First-principles data

inward diffusion of F at the Si/Ti-terminated Ti5Si3(0001) surface, the most weakly bound atom of an adsorbed layer of 10.4 F atoms/nm² (5 per cell), with the others left on the surface, from its most stable site up to 2.15 Å deep to that 2.15 to 4.3 Å deep / r²SCAN+rVV10 on rescaled rev-vdW-DF2 geometries (remark: not checked against measurements; the slab may have a lower magnetic state) / overall barrier height excluding zero-point energy: 1.46 eV
diffusion of subsurface H toward the Ru(101̄1) surface, H areal density 1.5 nm⁻², from the energetically preferred site 2.15–4.3 Å below the surface to that in the top 2.15 Å / rev-vdW-DF2 (remark: this method missed its lab check) / overall barrier height excluding zero-point energy: 0.50 eV / zero-point vibrational energy (ZPVE) correction to the barrier height: 0.05 eV / pre-exponential factor at 300 °C: 8.8e+12 s⁻¹
otherwise H-terminated diamond(001)-(2×1) surface, reaction H(g) + SiH3* → SiH2* + H2(g) (abstraction by a radical) at a surface C atom, H adsorbed on a neighbouring C atom, 1.01 nm² slab cell / ωB97M-V//r²SCAN+rVV10 (remark: r2SCAN+rVV10 missed its lab check on barriers; no saddle was found) / overall activation energy, largest rise from any state to a later one, with desorption included: 0.06 eV
bare GaP(110), etch step (*P)2(*PH)GaBr → the surface without it + GaBr(g) (GaBr leaving; once the site has reacted with 1 HBr), 1.25 nm² cell / rev-vdW-DF2//r²SCAN+rVV10 (remark: not checked against measurements; a spin crossing wasn't calculated; it's only for a move to another site; the saddle may be that of another motion) / overall energy barrier, desorption included (largest energy rise from any state to any later state): 2.65 eV